Task: estimate the DFT (PBE) result for ordered Sn0.25Si0.25Ge0.5 in R3m, No. 160 (+1% (0001) biaxial strain).
Answer: lattice constant a 4.217 Å, lattice constant c 20.45 Å, density 4.619 g/cm³, mean distance to the nearest neighbour 2.503 Å, shortest distance from Si to its first shell of neighbours 2.424 Å and longest distance from Si to its first shell of neighbours 2.541 Å